Computed values

Hg5 Se2 Te4 Zn1 in P3m1 was studied in Stillinger-Weber (force field) (remark: without LO-TO splitting), where its highest zone-center phonon frequency equals 266 cm⁻¹.

Ga4N3Sb in P3m1 (on the lattice of Ga4N3As) was studied in r²SCAN (remark: without LO-TO splitting), where its highest zone-center phonon frequency equals 682 cm⁻¹.